DFT results

Crystal & System & Theory & Remark & Log10 of the equilibrium fractional coverage by the intact molecule, ignoring reactions (250 °C) \\
\hline
amorphous SiO$_{2}$ surface bearing 4.1 OH groups per nm² & HfCl4 adsorbed on a full inhibitor layer of methanesulfonic acid (bound by MeSO3H + OH* → CH3SO3* + H2O; 3.4 per nm²), less one molecule per cell,, 10 Pa gas pressure, 1.45 nm² cell & transition-state theory on rev-vdW-DF2//r2SCAN+rVV10 & not checked against measurements; one patch of a glass that a learned potential made; the slab has a lower form; with estimated vibrations & -5.2 \\